Calculated properties

crystal  space group  case  experiment  theory  remark  specific surface energy [J/m^2]
(001) fcc aluminium surface  -  film thickness 12.1 Å  Al (Fm-3m): mean surface energy 0.98 J/m²  DFT-LDA  doubtful: it includes the strain energy of another functional's geometry  1.1
CaAu2Cd  Fm-3m  (110) surface, 9.7 Å film  -  r²SCAN  -  0.7
hexagonal tantalum(III) nitride (TaN)  P-62m, #189  (10-10) surface, film thickness 6.0 Å  -  PW91  doubtful: it includes the strain energy of another functional's geometry  3.4
tetragonal barium silicide (BaSi2)  I41/amd, #141  (110) surface, film thickness 8.3 Å  -  r2SCAN+rVV10  doubtful: it includes the strain energy of another functional's geometry  0.8